{"compound": "Ra2SnO4", "space_group": "I4/mmm", "method": "r2SCAN", "valence-band hole effective mass within the ab plane [m₀]": 2.0, "hole eff. mass (c direction) [m₀]": 1.2}
{"compound": "K5NaO2Br2", "space_group": "Amm2, no. 38", "method": "r2SCAN+rVV10", "effective mass of holes in the a direction [m₀]": 1.2, "hole eff. mass (c direction) [m₀]": 2.1, "hole eff. mass (b direction) [m₀]": 44}
{"compound": "KLiPa2S5", "space_group": "I4/mcm", "method": "r2SCAN", "valence-band hole effective mass within the ab plane [m₀]": 3.0}
{"compound": "K2TlF3", "space_group": "C2/m, no. 12", "method": "r2SCAN", "hole effective mass m_h* at 2° from [100] [m₀]": 2.6, "hole eff. mass (b direction) [m₀]": 2.7}
{"compound": "NaScAt4", "space_group": "P2/m, no. 10", "method": "r2SCAN+rVV10", "hole eff. mass (b direction) [m₀]": 0.30, "effective mass of holes in the a direction [m₀]": 2.1, "hole eff. mass (c direction) [m₀]": 30}
{"compound": "CuC4N2H4Cl2", "space_group": "C2/m, no. 12", "method": "r2SCAN+rVV10", "hole effective mass at 9° from the normal to the ab plane [m₀]": 3.8, "hole effective mass m_h* at 9° from [100] [m₀]": 5.4, "hole eff. mass (b direction) [m₀]": 12}
{"compound": "Nb2Pt3S8", "space_group": "Pbam, no. 55", "method": "r2SCAN", "hole eff. mass (c direction) [m₀]": 0.92, "effective mass of holes in the a direction [m₀]": 1.3, "hole eff. mass (b direction) [m₀]": 2.4}
{"compound": "C13H15NO3", "space_group": "P-1", "method": "r2SCAN+rVV10", "hole effective mass m_h* at 2° from [100] [m₀]": 2.9, "effective hole mass 11° away from the [111] direction [m₀]": 18}
{"compound": "Li3AlGeO5", "space_group": "Pna21", "method": "r2SCAN", "hole eff. mass (c direction) [m₀]": 8.8, "effective mass of holes in the a direction [m₀]": 11, "hole eff. mass (b direction) [m₀]": 46}
{"compound": "Rb4Mn3Cl10", "space_group": "I4/mmm, no. 139", "method": "r2SCAN+U+rVV10", "valence-band hole effective mass within the ab plane [m₀]": 7.3, "hole eff. mass (c direction) [m₀]": 4.1}
{"compound": "Li5MnCl8", "space_group": "Cmmm, no. 65", "method": "r2SCAN+U", "effective mass of holes in the a direction [m₀]": 11}
{"compound": "Na2UPu2S6", "space_group": "C2/m, no. 12", "method": "r2SCAN+rVV10", "effective mass of holes in the a direction [m₀]": 0.80, "hole eff. mass (b direction) [m₀]": 2.6, "out-of-plane hole effective mass (⊥ ab) [m₀]": 24}
{"compound": "Rb3K3SrI8", "space_group": "R-3m, no. 166", "method": "r2SCAN+rVV10", "valence-band hole effective mass within the ab plane [m₀]": 3.0, "hole eff. mass (c direction) [m₀]": 4.1}
{"compound": "Cs2H2As2O7", "space_group": "C2/c", "method": "r2SCAN", "effective hole mass 6° away from the [10−1] direction [m₀]": 4.0, "hole eff. mass (b direction) [m₀]": 16, "effective hole mass 15° away from the [101] direction [m₀]": 36}
{"compound": "Ba3SrBiO6", "space_group": "R-3", "method": "r2SCAN", "valence-band hole effective mass within the ab plane [m₀]": 5.1, "hole eff. mass (c direction) [m₀]": 5.6}
{"compound": "C19H14N4OS", "space_group": "P-1, no. 2", "method": "r2SCAN+rVV10", "effective hole mass 14° away from the [110] direction [m₀]": 5.4, "effective hole mass 16° away from the [1−10] direction [m₀]": 23}
{"compound": "NaB3H8", "space_group": "Pmmn, no. 59", "method": "r2SCAN+rVV10", "hole eff. mass (b direction) [m₀]": 1.4, "effective mass of holes in the a direction [m₀]": 1.9, "hole eff. mass (c direction) [m₀]": 5.0}
{"compound": "Li2FeWO6", "space_group": "P1", "method": "r2SCAN+U", "effective mass of holes at 13° to the ac-plane normal [m₀]": 1.3, "hole effective mass m_h* at 9° from [100] [m₀]": 4.2, "hole effective mass at 9° from the c axis [m₀]": 7.0}
{"compound": "wurtz-stannite Cu2MnSiSe4", "method": "r2SCAN", "effective mass of holes in the a direction [m₀]": 0.56, "hole eff. mass (c direction) [m₀]": 2.4, "hole eff. mass (b direction) [m₀]": 2.9}
{"compound": "C13H15NO", "space_group": "P-1, no. 2", "method": "r2SCAN+rVV10", "effective hole mass 18° away from the [1−11] direction [m₀]": 4.1, "effective hole mass 8° away from the [110] direction [m₀]": 14, "effective hole mass 15° away from the [1−1−1] direction [m₀]": 35}
{"compound": "K3ScU2Se6", "space_group": "C2/m, no. 12", "method": "r2SCAN+rVV10", "hole eff. mass (b direction) [m₀]": 1.4, "effective mass of holes in the a direction [m₀]": 1.4}
{"compound": "C12H8AgN3O5", "space_group": "P-1, no. 2", "method": "r2SCAN+rVV10", "effective hole mass 9° away from the [1−1−1] direction [m₀]": 1.2, "m_h* (29° from a*) [m₀]": 13}
{"compound": "AgGa4Te7", "space_group": "Pmn21, no. 31", "method": "r2SCAN+rVV10", "effective mass of holes in the a direction [m₀]": 0.25, "hole eff. mass (c direction) [m₀]": 8.2, "hole eff. mass (b direction) [m₀]": 42}
{"compound": "K2LiPO4", "space_group": "C2/m, no. 12", "method": "r2SCAN", "hole effective mass at 19° from the c axis [m₀]": 10, "hole eff. mass (b direction) [m₀]": 28, "m_h* (19° from a*) [m₀]": 32}